{"compound": "HfZrAs3Se", "space_group": "P4mm", "system": "+2% biaxial strain in the (110) plane", "method": "DFT (LDA)", "strain component in the direction normal to (110) [%]": -0.994}
{"compound": "β-SiC", "system": "(111) biaxial strain, ε = +1%", "method": "DFT-PBE", "E_strained − E_unstrained [meV per atom]": 3.511, "average of the two in-plane principal stresses (tension taken as positive) [GPa]": 5.508}
{"compound": "Mo2C", "space_group": "Pbcn, no. 60", "method": "CHGNet 0.3.0 (machine-learned potential)", "remark": "without LO-TO splitting", "ω_max(Γ) [1/cm]": 537}
{"compound": "aktashite (Cu6Hg3As4S12)", "method": "HSEsol", "calculated smallest direct gap [eV]": 1.280}
{"compound": "KSc3VP4", "space_group": "P-43m, no. 215", "system": "(001) biaxial strain, ε = -2.4%", "method": "DFT (LDA)", "DOS within ~0.2 eV of E_F [states/eV per atom]": 1.088, "E_strained − E_unstrained [meV per atom]": 5.487, "average of the two in-plane principal stresses (tension taken as positive) [GPa]": -1.465}
{"compound": "Zn2NBr", "system": "2D form, under an in-plane biaxial strain of +2%", "method": "r²SCAN+D3(BJ)", "calculated smallest direct gap [eV]": 0.934}
{"compound": "InGaPAs", "space_group": "P3m1", "method": "DFT (LDA)", "cell volume per atom [A^3/atom]": 23}
{"compound": "In2GaAlSbAs3", "space_group": "Cm", "method": "PET-OMat-S (machine-learned potential)", "cell volume per atom [A^3/atom]": 28}
{"compound": "SnS", "system": "2D form", "method": "DFT-PBE", "ionization potential [eV]": 4.6}
{"compound": "rock salt InN", "method": "DFT-PBEsol", "remark": "doubtful: the gap is so narrow that the bands may be crossed or inverted", "calculated band-gap energy [eV]": 0.0, "lab value": "InN (phase not stated): band gap 0.7 eV (298 K, low doping, approximate)"}
{"compound": "InNbCGe", "space_group": "R3m", "system": "on the lattice of GaNbCGe", "method": "DFT-PBE", "average nearest-neighbor distance ⟨d_NN⟩ [Å]": 2.179, "avg. 1NN shell distance (In site) [Å]": 2.118}
{"compound": "AgRu3", "space_group": "Pm-3m, no. 221", "system": "cell parameters taken from Ru3Rh", "method": "PBE+D3(BJ)", "remark": "without LO-TO splitting", "ω_max(Γ) [1/cm]": 256}